gaseous InH(NMe3)⁺ (doublet, cation of: hydrido(trimethylamine)indium) was studied in ωB97X-D3(BJ), where its distance from the indium centre to a ligand hydrogen atom equals 1.754 angstrom, its d(In–N) equals 2.293 angstrom and its hydrogen–indium–nitrogen angle equals 105 deg.
gaseous InH2(iPr)⁻ (doublet, anion of: dihydrido(isopropyl)indium) was studied in ωB97X-D3(BJ), where its distance from the indium centre to a ligand hydrogen atom equals 1.795 angstrom, its distance from the indium centre to a ligand carbon atom equals 2.233 angstrom, its carbon–indium–hydrogen angle equals 109 deg and its H–In–H angle equals 111 deg.